Calculated properties

[HSE06] γ-Ge3N4 (Fd-3m), -0.8% biaxial strain in the (110) plane: mass density = 6.714 g/cm³, mean nearest-neighbour (NN) spacing = 1.903 Å, min. N–1NN distance = 1.872 Å, first-shell N bond distance (max.) = 1.979 Å, strain along the (110) plane normal = 0.373 %; vs measured: unstrained Ge3N4 (γ, spinel, Fd-3m): density 6.57 g/cm³
[vdW-DF-cx] tetragonal Fe₂YGe₂ (I4/mmm), constrained to the YPt₂Ge₂ lattice: density of states within about 0.2 eV of the Fermi energy = 1.290 states/eV per atom, near-E_F spin polarization = -41.63 %, highest spin magnetic moment among all atomic sites = 1.852 μ_B